Computed values

* amorphous Ta2O5 with 4.7 OH per nm², tricarbonyl(trimethylenemethane)ruthenium adsorbed on a full inhibitor layer of aniline (bound by aniline + OH* → C6H6N* + H2O; 3.9 per nm²), 1.27 nm² cell, gas at 10 Pa: transition-state theory on optB88-vdW//r2SCAN+rVV10 (remark: not checked against measurements; one patch of a glass that a learned potential made; the slab has a lower form; with estimated vibrations) log10 of the equilibrium fractional coverage of the molecular (non-dissociated) precursor state at 250 °C, ignoring its reactions -7.3
* antiperovskite Y$_3$TlC, r2SCAN structure: LAK (remark: its Fermi surface is small, so slight doping could change this greatly) Fermi velocity averaged over the Fermi surface 2.96 ×10⁵ m/s
* melt-quenched amorphous InGaZnO$_4$ (quench rate 270 K/ps), O atom (bonded to 2 In and 1 Ga; to 3 In and 1 Ga without the defect; 3.72 Å from the defect) at an O vacancy holding two H (charge +2; as one H on metal and a hydroxyl; the missing O was bonded to 1 In, 1 Ga and 2 Zn; nearest metals Ga at 1.8 Å, Zn at 2.1 Å, In at 2.3 Å, Zn at 2.5 Å and Zn at 3.3 Å): HSE06 on r2SCAN geometries (remark: such values missed their lab check; a learned potential made the glass) ¹⁷O quadrupole coupling constant (C_Q) 4.33 MHz
* dimerized Si(100) (2×1) with a monolayer of H, one on each dimer atom, C atom (in CH3Zn; bonded to 3 H and Zn) of reacted ZnMe2 (split into CH3Zn (on Si) and CH3 (on Si)), coverage 0.85 per nm²: r2SCAN on r2SCAN+rVV10 geometries (remark: other products may be lower) C Bader charge (ground state) -0.38 e
* bare Ru(0001), reaction [C2H3O2]* + Ru(EtCp)2 → EtCp* + [C2H3O2]Ru(EtCp)* (Ru(EtCp)2 = bis(ethylcyclopentadienyl)ruthenium) at a full inhibitor layer of acetic acid (bound by AcOH → C2H3O2* + ½ H2; 7.6 per nm²), 1.57 nm² cell, gas at 10 Pa: transition-state theory on rev-vdW-DF2//r2SCAN+rVV10 (remark: not checked against measurements; from a constrained structure, not a true saddle; its electronic state is in doubt; the final products' energy is unknown; with estimated vibrations) log10 of the site-normalized net reaction rate in s⁻¹ at 150 °C, with competing channels neglected -94.3, log10 of the site-normalized net reaction rate in s⁻¹ at 250 °C, with competing channels neglected -76.6, log10 of the site-normalized net reaction rate in s⁻¹ at 350 °C, with competing channels neglected -64.5
* α-TeO2 (P41212), Nb on Te's site: DD-RSH-CAM shortest Nb–O bond length, q = +1 1.75 Å, Nb displacement from the ideal lattice site, charge state +1 0.24 Å, shortest Nb–O bond length, q = -1 1.77 Å, Nb displacement from the ideal lattice site, charge state -1 0.14 Å
* amorphous InGaZnO_x (In/Ga/Zn molar ratio 1/1/4), O atom (neighbours Ga at 1.82 Å (which has 4 O), Zn at 1.98 Å (4 O), Zn at 2.04 Å (4 O), Zn at 2.13 Å (5 O)), defect-free, quenched sample 3: r2SCAN ΔSCF (remark: not checked against measurements; a learned potential made the glass) O 1s core-level shift (CLS) from the mean O binding energy in the pristine film 0.20 eV
* the transition state of the gas-phase reaction Ru(C6H6) + Si(OH)(NH2)3 → RuH(OSi(NH2)3)(C6H6), singlet path; second reactant: a molecular model of a silanol on nitride; surface modeled: silicon nitride: ωB97X-D3(BJ) (remark: another of the model's groups binds in the highest saddle, which may lie too low) length of the H-O bond being cleaved 1.20 Å, breaking-bond H-O MBO 0.46, r_Ru–H (forming bond) 1.71 Å, forming-bond Ru-H Mayer BO 0.50, r_Ru–O (forming bond) 2.24 Å, forming-bond Ru-O Mayer BO 0.30
* SiO$_2$ (amorphous, OH coverage 4.1 nm⁻²), reaction O-H* + SiH2I2 → O-SiHI2* + H2 (first ligand exchange), 1.45 nm² cell: transition-state theory on r2SCAN+rVV10 (remark: this method missed its lab check on barriers; a lower path may exist; one patch of a glass that a learned potential made) log_10 r for barrier crossing from the gas phase (r in s⁻¹ per unoccupied site, p = 1 Torr, T = 100 °C) -7.6, log_10 r for barrier crossing from the gas phase (r in s⁻¹ per unoccupied site, p = 1 Torr, T = 200 °C) -6.1, log_10 r for barrier crossing from the gas phase (r in s⁻¹ per unoccupied site, p = 1 Torr, T = 300 °C) -5.1, log_10 r for barrier crossing from the gas phase (r in s⁻¹ per unoccupied site, p = 1 Torr, T = 400 °C) -4.4, log10 of the first-order rate constant in s⁻¹ for barrier crossing from the adsorbed state at 100 °C -4.2, log10 of the first-order rate constant in s⁻¹ for barrier crossing from the adsorbed state at 200 °C -0.9
* a-Al$_2$O$_3$ with an OH site density of 7.2 sites/nm², (dimethylamino)dimethyl(3,3,3-trifluoropropyl)silane adsorbed, 1.11 nm² cell: rev-vdW-DF2//r2SCAN+rVV10 (remark: not checked against measurements; one patch of a glass that a learned potential made; the slab has a lower form) molecular ΔE$_{ads}$ (negative for binding) -1.22 eV
* a shorted capacitor of polar (Pca21) Hf0.5Zr0.5O2 (111) between N-ended VN(111) electrodes, 6 cation planes thick, ordered alloy, rock-salt VN strained to fit the film, abrupt single-domain model, polarization counted from cubic fluorite: PBEsol on r2SCAN+rVV10 geometries (remark: not checked against measurements; the electrode is strained by up to 6.9%; an electrode reconstructed) out-of-plane E-field in the film (negative if depolarizing) -0.8 MV/cm
* Re adatom on free-standing graphene with a hexavacancy (one six-membered ring missing) whose 6 rim atoms are replaced by O: r2SCAN+rVV10 (remark: not checked against measurements) activation energy for penetration of the sheet from the site where it lands 0.30 eV
* (Ba, H) co-doped rutile TiO$_2$ (1 Ti-site Ba and 2 interstitial H in 16 f.u.), lowest arrangement found, stress-free, space group P1, the ideal rutile cell's axes a ≤ b, single domain at 0 K and fixed strain: PBEsol (remark: the same calculation in r2SCAN+rVV10 missed its lab check; the rutile cell is partly reconstructed; the rutile cell can't hold a distortion that may lower it; the cell is polar, so this may be a frozen ferroelectric's response; undoped rutile TiO2 comes out much too soft) dielectric constant along c between fields of ±1 MV/cm 110, polarization change ΔP from 0 to 1 MV/cm along the stiffer of the ±c directions 9.51 μC/cm², energy storage density at 1 MV/cm in the stiffer direction along the c axis 4.71 J/cm³, polarization change ΔP from 0 to 1 MV/cm along the softer of the ±c directions 9.77 μC/cm², volumetric energy density stored on charging to 1 MV/cm along c with the softer bias polarity 4.89 J/cm³
* an isolated pair of neutral I and Cs atoms, lowest electronic state found, classical scattering by the repulsive part of the potential, by centre-of-mass energy: scalar-relativistic CCSD(T) (remark: not checked against measurements) σ$_m$ at 100 eV 6.83 Å², σ$_m$ at 300 eV 4.11 Å²
* cleavage by aqueous HF$_2$⁻ of the Si–N bond in the hydrogen-rich nitride or polysilazane cluster model SiH$_2$(NH$_2$)-NHSiH$_3$, 3 further explicit waters, etchant at 1 mol/L, associative path: LC-ωPBE-D3(BJ)/SMD//B3LYP-D4 (remark: this method missed its lab check; the change with temperature is unreliable; probably overstates the barrier, as another protonated group would leave first; ωB97M-V's Si-N barriers are far below those from measured etch rates) decadic logarithm of the Eyring–Polanyi rate per bond in s⁻¹ at 80 °C with etchant at 1 mol dm⁻³ 5.9
* gaseous Co(tBu-dad)⁻, quintet, anion of: (1,4-di-tert-butyl-1,4-diazabutadiene)cobalt: B2GP-PLYP-D3(BJ)//ωB97X-D3(BJ) (remark: the triplet is spin-contaminated, so the true gap may differ much; a ground state's spin is unsure) triplet energy relative to the quintet (without ZPE) 0.30 eV
* Br⁻ production by DEA to gas-phase CoBr(CO) with Co(CO) as the neutral fragment: CCSD(T)//ωB97X-D3(BJ) (remark: not checked against measurements) thermodynamic threshold energy at 0 K 0.81 eV
* gas-phase reaction NbF4 → NbF3 + F: a collision-limit estimate on r2SCAN-D4//PBE0-D3(BJ) (remark: not checked against measurements; a ground state's spin is unsure) upper-limit estimate of log10(k$_∞$ / s⁻¹) at T = 200 °C -44.9, upper-limit estimate of log10(k$_∞$ / s⁻¹) at T = 300 °C -34.1, upper-limit estimate of log10(k$_∞$ / s⁻¹) at T = 400 °C -26.5
* atomic Cl adsorbed on Co(0001): rev-vdW-DF2 (remark: this method missed its lab check) E$_{ads}$ (negative if bound) -3.79 eV, formation energy referenced to gas-phase HCl and H$_2$ -1.51 eV
* Rh + Os system (two neutral atoms in free space), lowest electronic state found, positive if the Os end is positive: scalar-relativistic r2SCAN dipole moment with the atoms 0.9 Å apart 0.07 D, dipole moment with the atoms 1 Å apart -0.21 D, dipole moment with the atoms 1.1 Å apart -0.54 D, dipole moment with the atoms 1.2 Å apart -0.65 D, dipole moment with the atoms 1.3 Å apart -0.58 D, dipole moment with the atoms 1.4 Å apart -0.37 D
* Si(OH)F$_2$-H oxidation at the Si-H bond (oxidant: AcOOH, solvent: water), 3 further explicit waters, etchant at 1 mol/L, an alternative to the lowest path found, multistep oxidation: DLPNO-CCSD(T)/CBS//B3LYP-D4 plus ωB97M-V/SMD solvation (remark: this method missed its lab check) Δ‡G at 25 °C (greatest increase from the reactants or any preceding local minimum) 79.6 kJ/mol
* monoclinic zirconium dioxide, Ge$_\text{Zr}$, charge +1, spin 1/2, about C1 symmetry: r2SCAN on HSE06 geometries summed spin population Σρ(Ge) 0.00 electrons, summed spin population Σρ(O) 1.04 electrons, summed spin population Σρ(Zr) -0.04 electrons
* molybdenum disilicide (I4/mmm, #139), randomly placed B atoms on Si sites, 5.8 per 100 lattice sites, or 9% of the Si sites: PBEsol electronic density of states at the Fermi energy, N(E$_F$) 0.28 states/(eV atom)
* MoCl5 adsorbed on Mo/N-terminated β-Mo2N(001): RPBE//rev-vdW-DF2 (remark: the same calculation in rev-vdW-DF2 missed its lab check on binding energies) harmonic free energy of adsorption at 10 Pa and 200 °C -3.18 eV, harmonic free energy of adsorption at 10 Pa and 300 °C -2.87 eV, harmonic free energy of adsorption at 10 Pa and 400 °C -2.56 eV